Calculated properties

europium zinc germanide (Eu2ZnGe3) (space group P6_3/mmc, #194), (10-12) face / r2SCAN / surface energy 0.95 J/m2
palladium aluminum germanide (Pd4Al3Ge) (space group R3, #146), (01-12) face / r2SCAN / surface energy 1.50 J/m2
MnCoSi2 (space group P21), (120) surface, no spin / PBEsol / surface energy 2.57 J/m2
Lu2MnSn2 (space group C2/m), (20-1) surface / r2SCAN / surface energy 0.91 J/m2